Q: What does r²SCAN+rVV10 give for the reaction [C4H8O3P]H* + RuO4 → [C4H8O3P]ORuO2(OH)* at a full inhibitor layer of butylphosphonic acid (bound by BuPO3H2 → PC4H10O3* + ½ H2; 5.7 per nm²) on bare Ru(0001) surface (surface cell area 1.57 nm²) (remark: the reference layer relaxed to a lower form)?
A: The Bader charge of the reacting C atom at the transition state is -0.12 e and the Bader charge of the reacting H atom at the transition state is 0.48 e.

Q: What does r²SCAN+rVV10 give for the reaction Ru(EtCp)2 → C14H17Ru* + H* (by C-H scission, on the surface's metal atoms; Ru(EtCp)2 = bis(ethylcyclopentadienyl)ruthenium) at a full inhibitor layer of butanal (bound by butanal → C4H7O* + ½ H2; 5.6 per nm²) on bare TiN(100) surface (surface cell area 1.78 nm²) (remark: an unconfirmed saddle)?
A: The Bader charge of the reacting C atom at the transition state is -0.32 e and the Bader charge of the reacting H atom at the transition state is -0.25 e.

Q: What does r²SCAN+rVV10 give for the reaction Mo(CO)6 → Mo(CO)5* + CO* at a full inhibitor layer of pivalic acid (bound by tBuCOOH → C5H9O* + O* + ½ H2; 2.6 per nm²), less one molecule per cell, on bare Mo(110) surface (surface cell area 1.54 nm²)?
A: The Bader charge of the reacting C atom at the transition state is 0.09 e.

Task: estimate the r²SCAN+rVV10 result for the reaction Ru(tmm)(CO)3 → C7H5O3Ru* + H* (by C-H scission; Ru(tmm)(CO)3 = tricarbonyl(trimethylenemethane)ruthenium) at a full inhibitor layer of ethanol (bound by EtOH → C2H5O* + ½ H2; 5.4 per nm²), less one molecule per cell, on bare Co(0001) surface (surface cell area 1.47 nm²) (remark: the inhibitors move aside, over an unknown barrier; the reference layer relaxed to a lower form).
Answer: Bader charge of the reacting C atom at the transition state -0.44 e and Bader charge of the reacting H atom at the transition state -0.10 e